| crystal | space group | case | theory | result |
|---|---|---|---|---|
| Li2In2SiS6 | Cc | electrons | HSE06 + spin-orbit coupling | absolute Seebeck coefficient S(T = 600 K) at doping level N = 1e+18 cm⁻³ -468 μV/K; absolute Seebeck coefficient S(T = 600 K) at doping level N = 1e+19 cm⁻³ -274 μV/K; absolute Seebeck coefficient S(T = 600 K) at doping level N = 1e+20 cm⁻³ -110 μV/K |
| BiCuO3 | No. 62 | CB electrons | HSE06 + spin-orbit coupling | absolute Seebeck coefficient S(T = 600 K) at doping level N = 1e+18 cm⁻³ -744 μV/K; absolute Seebeck coefficient S(T = 600 K) at doping level N = 1e+19 cm⁻³ -546 μV/K; absolute Seebeck coefficient S(T = 600 K) at doping level N = 1e+20 cm⁻³ -348 μV/K; absolute Seebeck coefficient S(T = 600 K) at doping level N = 1e+21 cm⁻³ -159 μV/K |